With rev-vdW-DF2//r²SCAN+rVV10, we obtain for AlCl3 on clean GaN(10-10) (molecular adsorption, coverage 1.01 nm⁻²) (remark: not checked against measurements; counts from the monomer, though the vapour can be largely dimers; at best metastable, as a reacted form is lower in r2SCAN+rVV10) an adsorption energy (negative if bound) of -3.12 eV. Calculations on C_O in alpha-Al2O3 (space group R-3c) with r²SCAN yield a C–O nearest-neighbour bond length for charge +4 of 1.33 Å and a Δr(C) from the lattice site, q = +4 of 1.37 Å. With ωB97X-D3(BJ), we obtain for the transition state of the gas-phase oxidative addition Rh(CH2CHCH2)(CO) + Si2H6 → Rh(CH2CHCH2)(SiH3)2(CO) (singlet path) an imaginary frequency magnitude of 135 cm⁻¹, a Rh···H separation in the additional bonding contact between the reactants of 1.96 Å, a Mayer bond order (MBO) of the additional Rh–H bond linking the reactants of 0.22 and a Hirshfeld group charge Q of the atoms originating from the first reactant of 0.11 e. With r²SCAN+rVV10, we obtain for a capacitor at V = 0 (film: wurtzite Ga0.67Sc0.33N (0001), both electrodes: NbN (111) with Nb termination) (8-cation-layer monodomain film, minority cations ordered in zigzag chains, sharp interfaces, NaCl-type NbN electrodes strained to the film lattice, layer index increasing in the direction of the polarization) (remark: not checked against measurements; the electrode is strained by up to 6.2%) an out-of-plane component of the cation–anion relative polar displacement for cation layer 7 of 0.60 Å and an out-of-plane component of the cation–anion relative polar displacement for cation layer 8 of 0.57 Å. With r²SCAN, we obtain for an O atom (bonded to 4 Zn; 2.58 Å from the defect) at an O vacancy holding one H (charge +1; as H on metal; the missing O was bonded to 1 Ga and 2 Zn; nearest metals Zn at 1.9 Å, Zn at 2.1 Å, Ga at 2.1 Å, Zn at 2.8 Å and In at 3.3 Å) in a-InGaZnO4 (remark: not checked against measurements; a learned potential made the glass; includes a lasting rearrangement of the glass; without the cell's charged background, about 0.2 eV higher per unit of positive charge; with the core hole its sign may differ) an initial-state O 1s core-level shift (CLS) from the mean O binding energy in the defect-free film of -0.29 eV and an initial-state ΔBE(O 1s) vs. the same atom without the defect of -0.05 eV. With PBEsol ΔSCF on r²SCAN+rVV10 geometries, we obtain for a Hf atom (in HfI2; bonded to 2 I, and to 2 O of the surface) of the adsorbed product of the step O-H* + O-HfI3* → (O)2HfI2* + HI (earlier: HfI4 binds at O-H and loses I as HI) on am-SiO2 with a surface OH concentration of 4.1 per nm² (adsorbate coverage of 0.69 per nm²) (remark: not checked against measurements; one small patch, and a learned potential made the glass; the surface is metastable, as it has a lower form; the product may have lower forms; less sure for a transition metal in a compound) a ΔE_B(Hf 4f7/2) relative to Hf bound to 4 I in HfI4(g) of -0.43 eV. Calculations on an O atom (in OH; bonded to H, and to 2 Ru of the surface) of the adsorbed product of the step H2O → OH* + H* (H2O dissociates at a bond to H) on Ru(0001), with a quarter layer of O in hcp hollows (2×2) (coverage 0.99 per nm²) with r²SCAN on r²SCAN+rVV10 geometries (remark: the product may have lower forms) yield an O Bader charge (ground state) of -1.08 e, a final-state Bader charge of O, including the core-hole charge of -0.79 e and an increase in the adsorbate's Bader electron population with the core hole (an overestimate of the charge transfer) of 0.53. Calculations on free-standing 2H-MoTe2 monolayer with an adsorbed Ni atom with HSE (remark: the same atoms are lower as another defect; a hybrid suits the metal reservoir poorly; not checked against measurements) yield an E_f(q = 0), μ_Ni = μ(fcc Ni) of 1.69 eV. Calculations on H_i near the SiO2/GaN interface, both polar faces of GaN (3.4 Å into the amorphous SiO2 from interface 2, the N face, (000-1), of GaN against SiO2, bonded to 1 O at charge +1, bonded to 1 Ga at charge -1, Fermi level at the VBM of GaN, against H2 molecules) with r²SCAN (remark: one site in one model; includes a wider rearrangement of the stack; not checked against measurements) yield a defect formation energy in charge state -1 of 2.73 eV. With r²SCAN+rVV10, we obtain for tetragonal (P42/nmc) HfO2 with Dy on 18.8% of the cation sites and compensating vacancies on 4.69% of the O sites (stress-free, one quasi-random Hf26Dy6O61 cell) (remark: not checked against measurements; the tetragonal cell is distorted, and is tetragonal only on average; nearer to cubic than to tetragonal) an average high-frequency dielectric constant ε_∞ of 4.61. With ωB97M-V//ωB97X-D3(BJ), we obtain for the gas-phase formation of MoO2BrCl and SiBrCl3 from MoO2Br2 and SiCl4 via ligand exchange (remark: not checked against measurements) a 298 K activation enthalpy for the singlet channel measured from the separated-reactant asymptote of 127.1 kJ/mol. With r²SCAN+rVV10, we obtain for a polar o-phase (Pca21) HfO2 (101) film with 8 layers of metal ions and vacuum on both sides (polar axis: c, substitution: O → 2 Cl, substitutions per face per cell: 1, cell area: 36 Å², face labels: by as-cut polarization) (remark: not checked against measurements; the film left that phase as it relaxed, and what it became depends on the search) a relaxation of the metal-layer spacing d_7,8 compared with the bulk crystal (first layer on the positive side of the polarization) of -16.7 %.